layered perovskite KLaTiO4, +1.6% isotropic strain within the (001) plane | DFT-r2SCAN | strain perpendicular to the (001) plane -1.722 %
LaFePtGe2 (I-4m2), +3% isotropic strain within the (001) plane | DFT-PBE | strain perpendicular to the (001) plane -2.840 %
TiNbRu2 (P4/mmm), +2% biaxial strain in the (001) plane | DFT-PBEsol | strain perpendicular to the (001) plane -2.199 %
Sr2TiMnO6 (P4/mmm), -0.8% biaxial strain in the (001) plane | DFT-PBEsol (remark: not the ground state) | strain perpendicular to the (001) plane 0.493 %
NiCu2 (I4/mmm), -0.8% isotropic strain within the (001) plane | DFT-PBE | strain perpendicular to the (001) plane 1.148 %
L10 NiFe, -0.75% isotropic strain within the (001) plane | DFT-PBEsol | strain perpendicular to the (001) plane 0.760 %
ScAlN2 (I41/amd), -0.8% biaxial strain in the (001) plane | DFT-PBEsol | strain perpendicular to the (001) plane 0.492 %
beta-MnO2, -1% isotropic strain within the (001) plane | DFT-PBEsol | strain perpendicular to the (001) plane 0.748 %
NiAg2Al3 (P4/mmm), -0.75% isotropic strain within the (001) plane | DFT-PBE | strain perpendicular to the (001) plane 1.587 %
Cu2MgSnS4 (I-4), +3% isotropic strain within the (001) plane | DFT-PBE | strain perpendicular to the (001) plane -3.858 %
InGa2N3 (I-4m2), -2% isotropic strain within the (001) plane | DFT-PBEsol | strain perpendicular to the (001) plane 2.230 %
kesterite Cu2ZnSnS4, +2% isotropic strain within the (001) plane | DFT-r2SCAN | strain perpendicular to the (001) plane -2.486 %
WGeSi (I4mm), +1% isotropic strain within the (001) plane | DFT-PBE | strain perpendicular to the (001) plane -0.406 %
LaAu2Si2 (I4/mmm), -1% isotropic strain within the (001) plane | DFT-r2SCAN | strain perpendicular to the (001) plane 0.929 %
Zr4CP4 (I4/mmm), +0.75% isotropic strain within the (001) plane | DFT-PBEsol | strain perpendicular to the (001) plane -0.948 %
Cu6TaVSe8 (P-4m2), +1% biaxial strain in the (001) plane | DFT-PBEsol | strain perpendicular to the (001) plane -0.425 %
Sr2MoCrO6 (P4/mmm), -1% isotropic strain within the (001) plane | DFT (LDA) (remark: not the ground state) | strain perpendicular to the (001) plane 0.694 %
TiTaAl6 (P4/mmm), +1% isotropic strain within the (001) plane | DFT-PBE | strain perpendicular to the (001) plane -0.395 %
SrAuSi3 (I4mm), +2.25% isotropic strain within the (001) plane | DFT-PBEsol | strain perpendicular to the (001) plane -2.031 %
La3Sc3Tl2C2 (P-4m2), -3% biaxial strain in the (001) plane | DFT-PBEsol | strain perpendicular to the (001) plane 1.841 %
Sr3HfMn2O9 (P4mm), -2.25% biaxial strain in the (001) plane | DFT-r2SCAN | strain perpendicular to the (001) plane 2.927 %
Ba2SnTiO6 (P4/mmm), +1.5% biaxial strain in the (001) plane | DFT-PBE | strain perpendicular to the (001) plane -0.999 %
super-tetragonal BiFeO3, +1% isotropic strain within the (001) plane | rev-vdW-DF2 | strain perpendicular to the (001) plane -1.315 %
K2Au3 (Immm), +2.4% isotropic strain within the (001) plane | DFT-r2SCAN | strain perpendicular to the (001) plane -1.694 %